{"compound": "sodium hexabromorhenate(IV)", "space_group": "R-3, no. 148", "method": "r²SCAN+rVV10", "electron mass (in the ab plane) [m_e]": 4.6, "electron mass (along c) [m_e]": 3.8}
{"compound": "Ag2HfF6", "space_group": "C2/c", "method": "r²SCAN", "electron mass (at 12° from [101]) [m_e]": 0.51, "electron mass (along b) [m_e]": 0.54, "electron mass (at 9° from [10−1]) [m_e]": 0.65}